[r2SCAN+rVV10] SrSnTeO6 (P312), Ge substituting for Sn, 1 in 6: substitutional energy = 0.00 eV
[r²SCAN] In6NP3As2 (Pm, No. 6), Ge incorporated on the In sublattice (GeIn) (site 2 of 6), 1 of 12 replaced: substitutional energy = 0.66 eV